HSE06 predicts that Sc substituting for Si neighboring vanadium substituting for Si in 4H-silicon carbide (4H polytype, charge -1, spin 1/2, on the quasi-cubic site of Si and the quasi-cubic site of Si, about C1 symmetry, nucleus: V with 4 C at 1.88 to 2.00 Å, part of the defect and with the most spin) (remark: transition-metal guests' couplings missed their lab check; the orbital term is left out, and may be large) has a Fermi contact contribution to the ⁵¹V hyperfine coupling of -66.0 MHz and a dipolar ⁵¹V hyperfine coupling T (A∥ = a_iso + 2T) of -91.8 MHz.
HSE06 predicts that interstitial vanadium (V, which isn't a vacancy) in diamond-cubic Ge in Fd-3m (at the measured lattice, charge +1, spin 2, about Td symmetry, nucleus: V with 10 Ge at 2.57 to 2.87 Å, part of the defect and with the most spin) (remark: transition-metal guests' couplings missed their lab check; a mean over unlike nuclei or directions; the orbital term is left out, and may be large) has a Fermi contact contribution to the ⁵¹V hyperfine coupling of -69.6 MHz and a dipolar ⁵¹V hyperfine coupling T (A∥ = a_iso + 2T) of 0.00 MHz.